DFT results

| formula | space group | case | functional | calculated band-gap energy [eV] |
|---|---|---|---|---|
| P6PbSn2Zn3 | #115 | -3.6% biaxial strain in the (100) plane | HSE03 | 0.21 |